First-principles data

crystal, case, theory, remark, "decrease in IR intensity per cell (single-line equivalent, matched by peak height) [km/mol]"
(101)-oriented alpha-cristobalite SiO₂ with 4.9 Q3 Si-OH surface sites per nm², "loss peak (mostly the O-H stretch of hydrogen-bonded OH bonded to Si; the higher in wavenumber of 2 such) in the infrared difference spectrum (after less before, reacting groups only, field normal to the surface, 20 cm-1 line width) of the step Sn-O-H* + HfCl4 → Sn-O-HfCl3* + HCl (earlier: SnCl4 binds at O-H and loses Cl as HCl, then H2O replaces the grafted group's Cl with OH, releasing HCl (three times)), in-plane cell area of 1.6 nm²", r2SCAN+rVV10, not checked against measurements; the product may have lower forms, 300